Cu [Fm-3m], cleavage through a sheet of In on Cu sites in the (111) plane, 18.09 In per nm² or 1 per primitive cell of the plane, neutral cell, cut between atomic planes 2.06 Å apart / DFT (r2SCAN) / energy per unit area to pull the two half-crystals rigidly apart by 2.2 Å 0.965 J m⁻² / unrelaxed W_sep at large separation 1.190 J m⁻²